Zn at the Σ7 [-111] symmetric tilt boundary with a (321) boundary plane in bcc Mo, substituting for Mo 2.0 Å from the boundary plane, one solute atom per 0.93 nm² by r²SCAN (remark: this method missed its lab check) -> segregation energy from a substitutional site in bulk Mo (negative if bound) -0.29 eV